r²SCAN gives YMg9Au3 [C2/m] an optical reflectivity R at 450 nm of 67 %, an optical reflectivity R at 550 nm of 67 %, an optical reflectivity R at 633 nm of 66 % and an optical reflectivity R at 650 nm of 66 %. r²SCAN gives TaVRh [Amm2] an optical reflectivity R at 450 nm of 59 %, an optical reflectivity R at 550 nm of 60 %, an optical reflectivity R at 633 nm of 60 % and an optical reflectivity R at 650 nm of 61 %. r²SCAN gives Co5Ni3 [Cmmm] an optical reflectivity R at 450 nm of 64 %, an optical reflectivity R at 550 nm of 60 %, an optical reflectivity R at 633 nm of 64 % and an optical reflectivity R at 650 nm of 65 %. r²SCAN gives ReTcO6 [Fm-3m] an optical reflectivity R at 450 nm of 33 %, an optical reflectivity R at 550 nm of 12 %, an optical reflectivity R at 633 nm of 9 % and an optical reflectivity R at 650 nm of 31 %. r2SCAN+rVV10 predicts that CaLa2N [P-3m1] has an optical reflectivity R at 450 nm of 34 %, an optical reflectivity R at 550 nm of 50 %, an optical reflectivity R at 633 nm of 57 % and an optical reflectivity R at 650 nm of 60 %. r²SCAN predicts that La3Pd8Zn3 [C2/m] has an optical reflectivity R at 450 nm of 48 %, an optical reflectivity R at 550 nm of 49 %, an optical reflectivity R at 633 nm of 51 % and an optical reflectivity R at 650 nm of 51 %. r²SCAN predicts that Ti2Rh3Ir3 [Pm] has an optical reflectivity R at 450 nm of 67 %, an optical reflectivity R at 550 nm of 62 %, an optical reflectivity R at 633 nm of 61 % and an optical reflectivity R at 650 nm of 61 %. r²SCAN predicts that LaGa3 [P63/mmc] has an optical reflectivity R at 450 nm of 61 %, an optical reflectivity R at 550 nm of 64 %, an optical reflectivity R at 633 nm of 69 % and an optical reflectivity R at 650 nm of 69 %.